Simulation summary

| Compound | Case | Functional | Remark | Transition-state energy relative to the gas-phase reactant [eV] |
|---|---|---|---|---|
| CH3CH2I* dissociation to C2H5* and I* on Ir(111) with 1.9 preadsorbed methylcyclopentadienyl groups per nm² | surface cell area 1.61 nm² | optB88-vdW//rev-vdW-DF2 | the same calculation in rev-vdW-DF2 missed its lab check on clean surfaces' barriers; any barrier to entering the layer is left out; further bonds break past the saddle | -0.58 |